unsupported 8-cation-layer (101) slab cleaved from ferroelectric o-ZrO2 (Pca21), polar axis c, with 1 × (OH⁻ added on the positive face and H⁺ added on the negative face) per 37 Å² cell | r2SCAN+rVV10 (remark: not checked against measurements) | cation-plane spacing d(1–2), numbered inwards from the face at the positive end of the polarisation 1.660 Å | cation-plane spacing d(2–3), numbered inwards from the face at the positive end of the polarisation 1.848 Å | cation-plane spacing d(3–4), numbered inwards from the face at the positive end of the polarisation 1.832 Å | cation-plane spacing d(4–5), numbered inwards from the face at the positive end of the polarisation 1.837 Å | cation-plane spacing d(5–6), numbered inwards from the face at the positive end of the polarisation 1.798 Å | cation-plane spacing d(6–7), numbered inwards from the face at the positive end of the polarisation 1.923 Å
unsupported (110) nanosheet comprising 4 cationic layers of t-HfO2 (P42/nmc), indexed on a 3.6 × 3.6 × 5.2 Å cell, with 2 × (O replaced by 2 F) on each face per 26 Å² cell | r2SCAN+rVV10 (remark: not checked against measurements; the film left that phase as it relaxed, and what it became depends on the search) | cation sublattice layer spacing L1–L2 (L1 at the surface, both faces averaged) 2.821 Å | cation sublattice layer spacing L2–L3 (L1 at the surface, both faces averaged) 2.317 Å
a free-standing (011) film of 8 cation layers cut from monoclinic (P21/c) Hf0.5Zr0.5O2, Hf and Zr in alternate planes, at +1.5% biaxial strain, bare | r2SCAN+rVV10 (remark: not checked against measurements) | separation of cation layers 1 and 2 (layer 1 at the face with the higher vacuum level) 1.221 Å | separation of cation layers 2 and 3 (layer 1 at the face with the higher vacuum level) 2.286 Å | separation of cation layers 3 and 4 (layer 1 at the face with the higher vacuum level) 1.444 Å | separation of cation layers 4 and 5 (layer 1 at the face with the higher vacuum level) 2.184 Å | separation of cation layers 5 and 6 (layer 1 at the face with the higher vacuum level) 1.445 Å | separation of cation layers 6 and 7 (layer 1 at the face with the higher vacuum level) 2.300 Å
free-standing brookite TiO2(001) slab with 6 cation layers, indexed on a 9.2 × 5.4 × 5.1 Å cell, with 1 NH3 taken up on each face per 50 Å² cell | r2SCAN+rVV10 (remark: not checked against measurements) | cation sublattice layer spacing L1–L2 (L1 at the surface, both faces averaged) 2.525 Å | cation sublattice layer spacing L2–L3 (L1 at the surface, both faces averaged) 2.597 Å | cation sublattice layer spacing L3–L4 (L1 at the surface, both faces averaged) 2.550 Å
freestanding Al2O3 thin film with (001) surfaces and 4 cation layers derived from the bulk θ structure (C2/m), indexed on a 11.8 × 2.9 × 5.6 Å cell, bare | r2SCAN+rVV10 (remark: not checked against measurements; it may have no barrier to the lower form; only metastable) | cation sublattice layer spacing L1–L2 (L1 at the surface, both faces averaged) 2.690 Å | cation sublattice layer spacing L2–L3 (L1 at the surface, both faces averaged) 2.829 Å
C2/m β-Ga2O3 as a free-standing (100) film of 6 cation layers, indexed on a 12.2 × 3.0 × 5.8 Å cell, at +2% biaxial strain, bare | r2SCAN+rVV10 (remark: not checked against measurements) | cation sublattice layer spacing L1–L2 (L1 at the surface, both faces averaged) 2.926 Å | cation sublattice layer spacing L2–L3 (L1 at the surface, both faces averaged) 2.835 Å | cation sublattice layer spacing L3–L4 (L1 at the surface, both faces averaged) 2.925 Å
freestanding AlN thin film with (0001) orientation and 6 cation layers derived from the wurtzite structure (P63mc), 2×2 cell, with 4 × (NH2⁻ added on the positive face and H⁺ added on the negative face) per 33 Å² cell | r2SCAN+rVV10 (remark: not checked against measurements) | cation-plane spacing d(1–2), numbered inwards from the face at the positive end of the polarisation 2.505 Å | cation-plane spacing d(2–3), numbered inwards from the face at the positive end of the polarisation 2.513 Å | cation-plane spacing d(3–4), numbered inwards from the face at the positive end of the polarisation 2.512 Å | cation-plane spacing d(4–5), numbered inwards from the face at the positive end of the polarisation 2.513 Å | cation-plane spacing d(5–6), numbered inwards from the face at the positive end of the polarisation 2.523 Å